DFT results

When acetic acid adsorbed on amorphous Si3N4 with 4.3 NH2 and 4.3 NH per nm² (coverage 0.86 per nm², intact) is calculated with r²SCAN+rVV10 (remark: one small patch, and a learned potential made the glass; the surface is metastable, as it has a lower form), the Q_Bader(adsorbate), net is -0.10 e and the adsorbate-induced shift of the vacuum level is 0.38 eV.
When SiH on W(110) is calculated with rev-vdW-DF2, the adsorbate net charge from Bader charge analysis is -0.29 e, the adsorption-induced work function shift Δφ for a surface area of 1.14 nm² per adsorbate is -0.03 eV and the top harmonic vibrational frequency of the adsorbed species is 2103 cm⁻¹.
We ran r²SCAN+rVV10 on Mo(CO)6 on the bare NiAl(110) surface (molecular adsorbate, areal density 1.08 nm⁻²) (remark: at best metastable, as a reacted form is lower in r2SCAN+rVV10) and found that its Q_Bader(adsorbate), net is -1.44 e and its ΔΦ_ads is -0.09 eV.
We ran r²SCAN+rVV10 on ReO3Me adsorbed on bare Cu(111) (molecular adsorbate, areal density 1.14 nm⁻²) and found that its Q_Bader(adsorbate), net is -0.83 e and its ΔΦ_ads is -0.23 eV.
When SiMe3Cl adsorbed on bare GaN(10-10) (coverage 1.01 per nm², intact) is calculated with r²SCAN+rVV10 (remark: at best metastable, as a reacted form is lower in r2SCAN+rVV10), the Q_Bader(adsorbate), net is 0.05 e and the adsorbate-induced shift of the vacuum level is -1.11 eV.
We ran r²SCAN+rVV10 on SiF4 on the bare MgO(100) surface (molecular adsorbate, areal density 0.71 nm⁻²) and found that its Q_Bader(adsorbate), net is -0.15 e and its adsorbate-induced shift of the vacuum level is 0.54 eV.
We ran rev-vdW-DF2 on (CH3)3CN on Mo(111) and found that its adsorbate net charge from Bader charge analysis is -1.01 e, its adsorption-induced work function shift Δφ for a surface area of 1.2 nm² per adsorbate is -0.61 eV and its top harmonic vibrational frequency of the adsorbed species is 3000 cm⁻¹.
We ran rev-vdW-DF2 on RuCl adsorbed on Al-terminated RuAl(100) precovered with 5.6 I per nm² (1.07 nm² cell) and found that its adsorbate net charge from Bader charge analysis is -1.43 e, its work-function difference between the surface with and without the adsorbate is 0.15 eV and its top harmonic vibrational frequency of the adsorbed species is 253 cm⁻¹.